Calculated properties

Task: estimate the r2SCAN ΔSCF on r2SCAN+rVV10 geometries result for an F atom (bonded to Ga of the surface; F-surface Ga 1.86 Å) of reacted NF3 (split into NO (with O from the slab, on O), F (on In and Zn) and 2 × F (on Ga)) on clean amorphous InGaZnO4 surface (adsorbate coverage of 0.86 per nm²) (remark: its lab check passed, but had no case like this; one small patch, and a learned potential made the glass; other products may be lower).
Answer: F 1s core ionization energy (relative to the vacuum level of the surface with no adsorbate, calibrated using one experimental peak) 690.17 eV

Q: What does HSE06 ΔSCF on r2SCAN+rVV10 geometries give for an F atom (bonded to Cl) of gaseous chlorine monofluoride (ClF) (gas phase, single molecule)?
A: The fluorine 1s ionisation energy referred to the vacuum level and calibrated against one measured line is 694.35 eV and the EB(F 1s) − EB(F 1s, F bonded to H in HF gas) is 0.04 eV.

Task: estimate the PBEsol ΔSCF on r2SCAN+rVV10 geometries result for a surface F atom (bonded to Ga; level with the surface's top heavy atom; one of 4 alike) of fluorinated β-Ga2O3(010), with 2.9 terminal F and 8.7 bridging F per nm² (remark: its lab check passed, but had no case like this; the surface is metastable, as it has a lower form).
Answer: fluorine 1s ionisation energy referred to the vacuum level and calibrated against one measured line 690.63 eV

Q: What does r2SCAN ΔSCF on r2SCAN+rVV10 geometries give for an F atom (bonded to Al of the surface; one of 2 alike) of reacted WF6 (split into F4W (on Al and N) and 2 × F (on Al)) on bare, unpassivated (10-10) AlN (adsorbate coverage of 1.08 per nm²) (remark: its lab check passed, but had no case like this; other products may be lower)?
A: The F 1s core ionization energy (relative to the vacuum level of the surface with no adsorbate, calibrated using one experimental peak) is 688.72 eV.

Q: What does PBEsol ΔSCF on r2SCAN+rVV10 geometries give for an F atom (bonded to W, and to Ti of the surface; F-W 2.15 Å, F-surface Ti 1.94 Å) of intact adsorbed WF6 on bare TiSi2 (001) substrate (C54 phase) (adsorbate coverage of 0.64 per nm²) (remark: its lab check passed, but had no case like this; the thin slab distorts; the surface is metastable, as it has a lower form; at best metastable, as a reacted form is lower)?
A: The EB(F 1s) (EF = 0, calibrated to one experimental line) is 684.65 eV.

Q: What does r2SCAN ΔSCF on r2SCAN+rVV10 geometries give for an F atom (bonded to In of the surface) of reacted XeF2 (split into Xe (with no bond to the surface), F (on P) and F (on In)) on bare InP(110) (coverage 0.68 per nm²) (remark: its lab check passed, but had no case like this; other products may be lower)?
A: The F 1s core ionization energy (relative to the vacuum level of the surface with no adsorbate, calibrated using one experimental peak) is 687.49 eV.

Task: estimate the r2SCAN ΔSCF on r2SCAN+rVV10 geometries result for an F atom (in F4S, which has no bond to the surface; bonded to S; F-S 1.56 Å; one of 2 alike) of reacted SF6 (split into F4S (with no bond to the surface) and 2 × F (on Si)) on Si0.5Ge0.5(100)-(2×1) slab whose dimer atoms each carry one H (adsorbate coverage of 0.82 per nm²) (remark: its lab check passed, but had no case like this; one random arrangement of the alloy; other products may be lower; less sure, as electrons probably drifted into a level that the hole pulls down; a charge-transfer final state, so the main line may lie higher).
Answer: F 1s core ionization energy (relative to the vacuum level of the surface with no adsorbate, calibrated using one experimental peak) 692.70 eV

Q: What does r2SCAN ΔSCF on r2SCAN+rVV10 geometries give for an F atom (in F5Mo; bonded to Mo; one of 4 alike) of reacted MoF6 (split into F5MoO (with O from the slab, with no bond to the surface) and F (on Al)) on amorphous Al2O3 with 7.2 OH groups/nm² (adsorbate coverage of 0.90 per nm²) (remark: its lab check passed, but had no case like this; one small patch, and a learned potential made the glass; the surface is metastable, as it has a lower form; includes a rearrangement of the slab; other products may be lower)?
A: The F 1s core ionization energy (relative to the vacuum level of the surface with no adsorbate, calibrated using one experimental peak) is 690.53 eV.